First-principles data

Q: What does ωB97M-V//ωB97X-D3(BJ) give for the gas-phase dissociation ScCl2(NMe2)⁻ → ScCl2⁻ + NMe2 (remark: not checked against measurements)?
A: The dissociation energy (T = 0 K) is 3.38 eV.

Q: What does G0W0@ωB97X-D3(BJ)//ωB97X-D3(BJ) give for gaseous Hf(NMe2)4 (name: tetrakis(dimethylamido)hafnium (TDMAH)) (remark: not checked against measurements)?
A: The electron binding energy of occupied level 7, numbered downward from the highest with degenerate levels taken together is 13.6 eV, the electron binding energy of occupied level 8, numbered downward from the highest with degenerate levels taken together is 14.8 eV, the electron binding energy of occupied level 9, numbered downward from the highest with degenerate levels taken together is 15.2 eV, the electron binding energy of occupied level 10, numbered downward from the highest with degenerate levels taken together is 15.4 eV, the electron binding energy of occupied level 11, numbered downward from the highest with degenerate levels taken together is 15.8 eV and the electron binding energy of occupied level 12, numbered downward from the highest with degenerate levels taken together is 19.6 eV.

Q: What does DD-r2SCAN give for a defect pair of a Ca substitutional on Al and a Li substitutional on Al in 2H-AlN (lowest-energy configuration for each charge state) (remark: not checked against measurements)?
A: The relaxation volume ΔV_rel of the 0 charge state is 13.7 Å^3, the slope of the defect formation energy versus biaxial strain in the (001) plane (tensile positive) for charge state 0 is -254 meV/%, the strain derivative of the defect formation energy for uniaxial stress along [100] (tensile strain positive), charge state 0, minimum over defect orientations is -165 meV/% and the maximum ∂E_form/∂ε over orientations, uniaxial tension along [100] with lateral relaxation, charge state 0 is 35 meV/%.

Task: estimate the DD-PBE0 on HSE06 geometries result for a Mn substitutional on Ti in tetragonal SrTiO3 (I4/mcm) (charge 0, spin 3/2, about C1 symmetry, nucleus: O with 1 Mn at 1.86 Å, 1 Ti at 2.07 Å and 4 Sr at 2.68 to 2.76 Å, 1.86 Å from the atom with the most spin, mean of 2 alike) (remark: some of the distortion may be the host's own; its structure isn't quite that of the measured centre).
Answer: isotropic part of the ¹⁷O hyperfine tensor -0.21 MHz, anisotropic ¹⁷O hyperfine coupling constant b (A∥ = a + 2b) 4.19 MHz, CQ(¹⁷O) -5.06 MHz and spin density integrated over the atom's Voronoi cell 0.037 electrons

Q: What does PBEsol on rescaled r2SCAN geometries give for an added carbon atom in amorphous Ru70Ta30 (in one cell, at the most stable site, with nearby atoms Ru 2.07, Ru 2.09, Ru 2.14, Ru 2.19, Ta 2.31, Ta 2.35, Ta 2.43 Å away, without zero-point energy) (remark: not checked against measurements; a learned potential made the glass)?
A: The E_sol per atom at the most stable site, diamond reference is 0.02 eV.

Q: What does rev-vdW-DF2 give for the reaction HCHO* → HCO* + H* on Ru(0001) precovered with 1.3 cod per nm² (1.59 nm² cell, cod: 1,5-cyclooctadiene)?
A: The carbon-hydrogen distance in the activated complex (bond being broken) is 1.54 Å, the abs(ν_imag) at the TS, rigid slab is 692 1/cm, the net adsorbate charge at the transition state from Bader analysis is -0.67 e and the ZPE correction to Ea,fwd is -0.15 eV.

Q: What does HSE06 on r2SCAN geometries give for an O atom (neighbours Ga at 1.91 Å (which has 4 O), Zn at 2.03 Å (4 O), Zn at 2.10 Å (4 O), Zn at 2.11 Å (4 O); 4.36 Å from the defect) at an O vacancy holding one H (charge 0; as H on metal; the missing O was bonded to 1 In and 2 Zn; nearest metals Zn at 1.6 Å, In at 2.1 Å, In at 2.5 Å, Ga at 3.0 Å and Zn at 3.0 Å) in non-crystalline In–Ga–Zn oxide with [In]:[Ga]:[Zn] = 1:1:4 (remark: not checked against measurements; a learned potential made the glass; this form is never the stable one in HSE06)?
A: The A_iso(¹⁷O) is -47.5 MHz, the ¹⁷O hyperfine coupling Axx (smallest-magnitude principal value) is -39.8 MHz, the intermediate-magnitude principal value of the ¹⁷O hyperfine tensor is -39.9 MHz and the largest-magnitude principal component of the oxygen-17 hyperfine interaction is -62.7 MHz.

Q: What does r2SCAN+rVV10//rev-vdW-DF2 give for dissociation of adsorbed SiHCl3 into SiHCl2* and Cl* on Si-terminated Mo3Si(110) bearing 3.7 PF3 per nm² (surface cell area 1.35 nm²) (remark: the same calculation in rev-vdW-DF2 missed its lab check on clean surfaces' barriers; a lower path, on which other bonds change too, may exist; it binds differently on the clean surface; the clean surface's value is doubtful)?
A: The difference in gas-referenced transition-state energy between the covered and clean surfaces (covered − clean) is 0.67 eV.

Task: estimate the PBEsol on rescaled r2SCAN geometries result for P migration by the interstitial mechanism in TiSi2 (Cmcm) (at rest P takes a site of Si and pushes that atom out) (remark: not checked against measurements; the lowest interstitial has a host atom off its site, which may take a high barrier to reach; in the undisturbed crystal it would dissolve less, bind to vacancies more strongly and perhaps move faster; a lower path may have been missed; reaching this path from the most stable site may cost more).
Answer: diffusion barrier along [001] without ZPE correction 0.77 eV and diffusion barrier along [001] with r2SCAN zero-point correction 0.77 eV

Task: estimate the DFT (r2SCAN) result for an extra Ca atom in PSG with P:Si = 1:8 (charge state +1, ground-state site in each structural model, averaged over models) (remark: the glass is a bond-switching model; charge or spin leaves the guest in some cells).
Answer: net Bader charge of Ca 1.68 e and total spin magnetic moment 1 μ_B

Q: What does rev-vdW-DF2//r2SCAN+rVV10 give for the reaction HF(g) → F(surface) + 1/2 H2(g) on initially bare Pd(111), after adsorbing 5.1 F per nm² (0.79 nm² cell) (remark: r2SCAN+rVV10 missed its lab check; its electronic state is in doubt; r2SCAN+rVV10's magnetism here may be an artefact)?
A: The average reaction energy from zero to this coverage is 0.59 eV.

Q: What does LAK on r2SCAN geometries give for an O atom (bonded to 3 Zn at 1.86 to 1.87 Å) in amorphous gallium-zinc oxide (1:2 Ga:Zn) (non-defective cell, melt-quench realization 3) (remark: such values missed their lab check; a learned potential made the glass)?
A: The ¹⁷O QCC (C_Q) is 3.53 MHz.

Task: estimate the hybrid DFT (HSE06) result for H at an interstitial site in amorphous In-Ti oxide (In:Ti = 5:1 at. ratio) (155-atom supercell, sample 6, EF at the CBM, referenced to ½H2) (remark: a learned potential made the glass; the activation energy is too high, to judge by measurements on In-Ga-Zn oxides).
Answer: E_f + Em (lowest formation energy, long-range migration barrier), q = +1 0.21 eV

Task: estimate the RPBE//rev-vdW-DF2 result for the reaction cyclo[C(CH2CH3)CH2CH2CH2CH]* → cyclo[C(CH2CH3)CH2CH2CHCH]* + H* on Ir(100) (remark: not checked against measurements).
Answer: energy of reaction with all species adsorbed separately -0.28 eV

Q: What does RPBE//rev-vdW-DF2 give for cleavage of hydrogen from surface-bound CH2CNH, with CH2CN and H both staying adsorbed, on NiAl(100) terminated by aluminum?
A: The activation barrier relative to the adsorbed reactant is 1.40 eV and the TS energy vs. gas-phase reactant is -1.19 eV.

Task: estimate the PBEsol on HSE06 geometries result for Hf on Ga's site in zinc-blende GaP (F-43m) (charge -1, spin 1, about C3v symmetry, nucleus: Ga with 4 P at 2.34 to 2.37 Å, 3.89 Å from the atom with the most spin, mean of 6 alike).
Answer: spin density integrated over the atom's Voronoi cell 0.030 electrons

Task: estimate the HSE06-D3//r2SCAN+rVV10 result for SF6 on clean In0.5Ga0.5As(110) (coverage 0.69 per nm², reacted: split into SF3 (unbound), F (on In), F (on As) and F (on Ga), 3 S-F bonds opened) (remark: the same calculation in r2SCAN+rVV10 missed its lab check; the alloy is an ordered stand-in; other products may be lower).
Answer: ΔE_ads, reactive, from the gas phase (exothermic < 0) -2.26 eV

Task: estimate the ωB97X-D3(BJ) result for the gas-phase proton-transfer reaction BCl(CH3)2 + HCl → BCl2CH3 + CH4.
Answer: entropy of activation at 298 K and 1 bar (singlet pathway, from separated reactants) -155.1 J/(mol K) and ΔE_ZPE (singlet TS minus separated reactants) 4.3 kJ/mol

Q: What does r2SCAN+rVV10 give for the band of the bend of CH bonded to two C and Ru (mixed with the bend of CH bonded to two C and two Mo; the 6th highest in wavenumber of 6 such; 4 modes per cell) at the reacting site after the step RuCp2 → Ru(C5H5)* + C5H5* on bare Mo(110) (1.1 nm² cell) (remark: not checked against measurements; the product may have lower forms)?
A: The IR intensity per cell with the field normal to the surface is 56 km/mol.

Task: estimate the DFT (r2SCAN) result for the 13 non-hydroxyl O atoms (those within 4 Å of the defect) at interstitial H (charge -1; as a hydroxyl; nearest metals Ga at 2.5 Å, Ga at 2.5 Å, Ga at 2.5 Å, Ga at 2.6 Å and In at 2.8 Å) in amorphous indium-gallium oxide (1:2 In:Ga) (remark: not checked against measurements; a learned potential made the glass; metals trap two of the electrons, and in HSE06 such forms are almost never as stable as charge +1; includes a lasting rearrangement of the glass; without the cell's charged background, about 0.2 eV higher per unit of positive charge).
Answer: mean O 1s ΔBE (initial state, same atoms, defective minus defect-free) 0.03 eV

Task: estimate the transition-state theory with Eckart tunneling on PBE0-D3(BJ)//ωB97X-D3(BJ) result for the gas-phase protolysis WF4I2 + HI → WF3I3 + HF (remark: the same calculation in ωB97M-V missed its lab check on rates).
Answer: log₁₀ of the rate coefficient in cm³ molecule⁻¹ s⁻¹ at 100 °C in the high-pressure limit -29.0, log₁₀ of the rate coefficient in cm³ molecule⁻¹ s⁻¹ at 200 °C in the high-pressure limit -25.6, log₁₀ of the rate coefficient in cm³ molecule⁻¹ s⁻¹ at 300 °C in the high-pressure limit -23.4 and log₁₀ of the rate coefficient in cm³ molecule⁻¹ s⁻¹ at 400 °C in the high-pressure limit -21.8

Task: estimate the r2SCAN+rVV10 result for a vacuum-separated Hf0.5Zr0.5O2 (011) slab containing 8 cation layers and constructed from the monoclinic structure (space group P21/c) (alternately stacked Hf and Zr planes, 2 F replacing one O at a coverage of 3 substitution(s) per 38 Å² cell on each face) (remark: not checked against measurements).
Answer: surface stress component parallel to the 5.11 Å lattice vector (positive = tensile) 0.51 N/m, surface stress perpendicular to the 5.11 Å cell edge (tensile positive) -0.98 N/m and unsigned shear surface stress along the cell's 5.11 Å side 1.94 N/m

Q: What does rev-vdW-DF2 give for a single phosphorus adatom on the clean (001) face of tetragonal W2N isostructural with β-Mo2N (remark: the surface is metastable, as it has a lower form)?
A: The shortest distance to an W atom at the transition state of the lowest-barrier hop is 2.20 Å, the transition-state height above the clean surface's topmost atom, for the lowest-barrier hop is 2.21 Å, the q_Bader at the saddle point of the easiest hop is -0.46 e and the adatom spin moment magnitude (Hirshfeld) at the lowest-barrier hopping saddle point is 0.00 μ_B.

Task: estimate the rev-vdW-DF2 result for the reaction AlCl* → Al* + Cl* on Al-terminated D023-ZrAl3(110) (remark: this method puts whole depositions too far uphill).
Answer: energy of reaction with all species adsorbed separately -0.34 eV